{"formula": "CaAgGe2", "sg": "P21/m", "case": "(010) surface, 6.4 Å film", "xc": "HISS", "calculated Eg [eV]": 0.00}
{"formula": "Hf4AlP", "sg": "I422", "case": "(100) surface, 9.8 Å film", "xc": "HISS", "calculated Eg [eV]": 0.00}
{"formula": "Rh4Pd", "sg": "Immm", "xc": "HSE06", "calculated Eg [eV]": 0.00}
{"formula": "Ga4Al2N3As2P", "sg": "R3", "xc": "HSE06", "calculated Eg [eV]": 0.00}
{"formula": "W3Si4", "sg": "I4/mmm", "case": "(100) surface, 4.8 Å film", "xc": "HSE06", "calculated Eg [eV]": 0.00}
{"formula": "Au2RbCsSSe", "sg": "Pm", "xc": "AM05", "calculated Eg [eV]": 1.61}
{"formula": "Al6Au2Pd", "sg": "Immm", "xc": "SG4", "calculated Eg [eV]": 0.00}
{"formula": "AuCs3O", "sg": "P63/mmc", "xc": "evGW@r2SCAN", "calculated Eg [eV]": 2.64}
{"formula": "In4NP3", "case": "(11-20)-oriented slab, approximately 10 Å thick", "xc": "HISS", "calculated Eg [eV]": 1.61}
{"formula": "TiAu2Al", "sg": "Fm-3m", "case": "(110) surface, 4.5 Å film", "xc": "PBEsol", "calculated Eg [eV]": 0.00}
{"formula": "AlSiCN (11-20) surface", "sg": "P3m1", "case": "7.7 Å thick layer", "xc": "r2SCAN", "calculated Eg [eV]": 2.22}
{"formula": "PdSnSe4", "sg": "C2/m", "xc": "HISS", "calculated Eg [eV]": 0.56}
{"formula": "AgYSe2 (001) surface", "sg": "P212121", "case": "20.4 Å thick layer", "xc": "HSE06", "calculated Eg [eV]": 2.13}
{"formula": "Cr4Mo2V3 (10-10) surface", "sg": "P-3m1", "case": "10.8 Å thick layer", "xc": "PBEsol", "calculated Eg [eV]": 0.00}
{"formula": "Cs2SnHg2Te4", "sg": "C2/m", "xc": "HSE06", "calculated Eg [eV]": 0.76}
{"formula": "CsRbSb2S4", "sg": "C2", "case": "(100) surface, 15.8 Å film", "xc": "HSEsol", "calculated Eg [eV]": 2.61}